Computed values

## CdGa₂Se₂Te₂ (C2)
HSE06 hybrid DFT results
calculated band gap: 1.90 eV

## GeO₄Ti (F-43m)
evGW0@r²SCAN results
calculated band gap: 7.39 eV

## Al₂In₂NSb₃ (Pmm2)
HSE06 hybrid DFT results
calculated band gap: 0.00 eV

## AsGa₄N₃ (P3m1), -1.5% biaxial strain in the (10-10) plane
HSE12 results
calculated band gap: 0.00 eV

## KCl2 (I4/mmm), on the lattice of RbCl2
DD-RSH-CAM results
calculated band gap: 7.14 eV

## AlClS (P3m1), +1.5% uniaxial strain along [1-100]
revPBE0 results
calculated band gap: 5.66 eV

## Cd₆SSe₂Te₃ (P3m1)
DFT (PBEsol) results
remark: doubtful: the gap is so narrow that the bands may be crossed or inverted
calculated band gap: 0.08 eV

## CuPt-ordered Ga₀.₅Al₀.₅As, at 0.5 GPa
DD-RSH-CAM results
calculated band gap: 1.81 eV

## AgCuGa₂STe₃ (Cm), +1.5% biaxial strain in the (001) plane
r2SCAN meta-GGA results
remark: doubtful: the gap is so narrow that the bands may be crossed or inverted
calculated band gap: 0.03 eV

## MgTe₃Zn₂ (P-4m2)
GW (G0W0@r²SCAN) results
calculated band gap: 2.77 eV

## HgGa2S2Se2 (C2), +4.5% shear strain between [100] and [010]
TASK results
calculated band gap: 2.29 eV

## Ca₄LaMg (P4/mmm)
HSE06 hybrid DFT results
calculated band gap: 0.00 eV